## film of fcc Cu (111) on 4H-CdBr2 (0001) [4H polytype]
r²SCAN+rVV10 results
remark: this method failed a lab check: work of separation
work of separation: 0.386 J/m^2

## film of cubic BaNbO3 (100) on tetragonal TiAlN2 (001) [rock salt (100)]
r²SCAN+rVV10 results
work of separation: 3.97 J/m^2
minimum interfacial distance: 2.08 Å
work function of BaNbO3 minus that of TiAlN2: 0.941 eV

## film of monoclinic TaAs2 (20-1) on cubic TiN (100)
r²SCAN+rVV10 results
work of separation: 1.40 J/m^2
minimum interfacial distance: 2.72 Å
work function of TaAs2 minus that of TiN: 2.49 eV

## film of tetragonal MnPd (001) on fcc Cu (100)
r²SCAN+rVV10 results
work of separation: 3.07 J/m^2
minimum interfacial distance: 2.40 Å
work function of MnPd minus that of Cu: 0.0254 eV

## Mo (110) in contact with Ta2O5 (100)
r²SCAN+rVV10 results
remark: this method failed a lab check: a work of adhesion's change between two substrates
work of separation: 1.91 J/m^2
work of adhesion Wad (at most 2γ_metal): 1.91 J/m^2
Young's contact angle: 116 degrees

## film of orthorhombic W2C (010) on rhombohedral Ba2PCl (0001)
r²SCAN+rVV10 results
remark: this method failed a lab check: work of separation
work of separation: 0.993 J/m^2

## film of hexagonal Zr (0001) on cubic TaIr3 (111)
r²SCAN+rVV10 results
work of separation: 5.20 J/m^2
minimum interfacial distance: 2.60 Å
work function of Zr minus that of TaIr3: -1.02 eV

## film of rhombohedral Sr3P2O8 (01-12) on cubic AlSb (110)
r²SCAN+rVV10 results
work of separation: 0.739 J/m^2
minimum interfacial distance: 1.80 Å
interface dipole: -1.40 eV

## film of hexagonal Y5Ge3 (0001) on trigonal CaMg2Bi2 (0001)
r²SCAN+rVV10 results
remark: this method failed a lab check: work of separation
work of separation: 2.11 J/m^2

## film of trigonal BaMg2P2 (10-11) on cubic InP (110)
r²SCAN+rVV10 results
work of separation: 0.607 J/m^2
minimum interfacial distance: 2.47 Å
interface dipole: -1.56 eV

## film of cubic YPt3 (111) on fcc Cu (111), coincidence cell 2
r²SCAN+rVV10 results
work of separation: 3.36 J/m^2
minimum interfacial distance: 2.45 Å
work function of YPt3 minus that of Cu: -0.527 eV

## film of orthorhombic Pb3O4 (110) on cubic SrF2 (111)
r²SCAN+rVV10 results
work of separation: 0.282 J/m^2
minimum interfacial distance: 2.66 Å
interface dipole: 0.187 eV